When a neutral Se-site vacancy (VSe) in TaMo₃Se₂S₆ [Pmm2] (Se-rich limit) is calculated with r2SCAN+rVV10, the defect formation energy is 3.0 eV.